Computed values

## ScZrZn2, (010) film, about 14 Å thick ({110} on the underlying cubic axes)
DFT (r2SCAN) results
density of states within about 0.2 eV of the Fermi level: 0.812 states/eV per atom